{"formula": "2H-WS2", "sg": "P63/mmc", "case": "O on S's site next to interstitial H", "xc": "hybrid DFT (HSE06)", "net spin moment (charge +1) [μB]": 0, "net spin moment (charge 0) [μB]": 1}
{"formula": "monoclinic cobalt diarsenide(010) slab", "case": "As-terminated, with Co beneath", "xc": "DFT (r2SCAN)", "outer atoms move out from slab middle (As) [Å]": 0.01}
{"formula": "orthorhombic Ca₂GeS₄(010) slab", "sg": "Pnma", "case": "terminated by half a plane of Ca, with S beneath, from the bulk band edges", "xc": "r2SCAN+rVV10", "electron affinity [eV]": 3.03}
{"formula": "orthorhombic ordered In₀.₅Ga₀.₅N", "sg": "Pmc2₁", "case": "gallium self-interstitial", "xc": "hybrid DFT (HSE06)", "remark": "further charges may be stable", "transition level above valence band (+3/+2) [eV]": 1.49, "transition level below conduction band (+3/+2) [eV]": 0.10, "transition level above valence band (+2/+1) [eV]": 1.54, "transition level below conduction band (+2/+1) [eV]": 0.05, "transition level above valence band (+1/0) [eV]": 1.57, "transition level below conduction band (+1/0) [eV]": 0.01}
{"formula": "α-aluminum fluoride", "sg": "R3̄c", "case": "oxygen at the fluorine position, in the growth environment that most promotes this defect", "xc": "r2SCAN with HSE06 band edges", "formation energy with Fermi level in mid gap [eV]": 1.82}
{"formula": "monoclinic manganese(II) metaphosphate(111̄) slab", "sg": "C2/c", "case": "O-terminated, with Mn (out of MnO), O (out of PO), PO₂, O, O, P₂O (out of P₂O₂) and O beneath, from the bulk band edges", "xc": "r2SCAN+U", "electron affinity [eV]": 3.19}
{"formula": "rutile titanium dioxide", "sg": "P4₂/mnm", "case": "helium hopping between interstitial positions, q=0", "xc": "hybrid DFT (HSE06)", "migration barrier (along [0 0 1]) [eV]": 0.07}
{"formula": "cubic Cd₃BeSe₄", "sg": "P4̄3m", "case": "vanadium at the cadmium position", "xc": "r2SCAN+rVV10 with HSE06 band edges", "zero phonon line (hole capture at charge 0) [eV]": 1.38, "relaxation energy (hole capture at charge 0) [eV]": 0.45, "mean phonon energy (hole capture at charge 0) [meV]": 26, "lower bound on the Huang Rhys factor (hole capture at charge 0)": 17.2, "classical barrier to nonradiative capture (hole capture at charge 0) [eV]": 0.48, "emission peak if radiative (hole capture at charge 0) [eV]": 0.93}